Simulation summary

Hg$_{2}$STe$_{3}$Zn$_{2}$ (R3m); Stillinger-Weber (force field); elastic constant C44: 17.57 GPa; Poisson's ratio (Hill average): 0.342; longitudinal speed of sound in a polycrystal: 3.321 km/s; transverse speed of sound in a polycrystal: 1.627 km/s; elastic Debye temperature: 177.8 K